DFT results

With HSEsol, we obtain for AcFBrI (space group R3m) a CBM effective mass of 0.63 m₀.

With r2SCAN+SOC, we obtain for CsCdInP2 (space group C2/m) a CBM effective mass of 0.18 m₀.

Calculations on PbAl2S4 (space group P4/nbm) with mBEEF yield a CBM effective mass of 0.59 m₀.

With r²SCAN, we obtain for PbSn4S5 (space group I4) a CBM effective mass of 0.21 m₀.

Calculations on LaLu2AlO6 (space group Pmn2_1) with HISS yield a CBM effective mass of 0.45 m₀.

With rVV10, we obtain for a 2D sheet of HfZrS3Se (space group C2/m) (3-layer-thick film) a CBM effective mass of 0.40 m₀.

With LDA, we obtain for CaGaI3 (space group C2/m) (remark: doubtful) a CBM effective mass of 0.44 m₀.

With HSE, we obtain for Ba4Au2S4BrCl (space group P2/m) (remark: doubtful: the cells may differ in a second way, such as a distortion that only some of them made, so their differences needn't come from the stated change) a CBM effective mass of 1.49 m₀.

Calculations on SnSSe (space group C2/m) with r2SCAN+D3(BJ) (remark: doubtful) yield a CBM effective mass of 0.63 m₀.

With r²SCAN, we obtain for CsBiSTe (space group R3m) a CBM effective mass of 0.19 m₀.

With HISS, we obtain for InAl2As3 (space group Pmn21) a CBM effective mass of 0.32 m₀.

Calculations on CsHg2InSe4 (space group I222) with GGA-PBEsol yield a CBM effective mass of 0.28 m₀.

With GGA-PBEsol, we obtain for SrAlInGe2O8 (space group P3) a CBM effective mass of 0.42 m₀.

Calculations on Te2As2S (space group R-3m) with r2SCAN+rVV10 yield a CBM effective mass of 0.11 m₀.

With r²SCAN, we obtain for Cu2ZnSiS3Se (space group Cm) a CBM effective mass of 0.21 m₀.

Calculations on Pb2MgCdSn2Se6 (space group C2) with r²SCAN yield a CBM effective mass of 0.27 m₀.

With GGA-PBEsol, we obtain for Ca3MgO8 (space group R-3) (remark: doubtful) a CBM effective mass of 3.05 m₀.

Calculations on BaSrGa2F10 (space group C2) with r²SCAN yield a CBM effective mass of 0.58 m₀.

With vdW-DF2, we obtain for Pb5SSe2Te2 (space group Immm) (remark: doubtful) a CBM effective mass of 0.16 m₀.

Calculations on YSc2InN4 (space group C2/m) with GGA-PBEsol yield a CBM effective mass of 0.42 m₀.

With HLE16, we obtain for Cu4Ge2Te3Se3 (space group P1) a CBM effective mass of 0.11 m₀.

With mBEEF, we obtain for Ba8SbAs3H4 (space group I4mm) a CBM effective mass of 0.32 m₀.

Calculations on a 2D sheet of InSbTe3 (space group Pnma) (2-layer-thick film) with r2SCAN+rVV10+SOC yield a CBM effective mass of 0.31 m₀.

Calculations on Cs2Li3At5 (space group C2/m) with HSEsol yield a CBM effective mass of 0.25 m₀.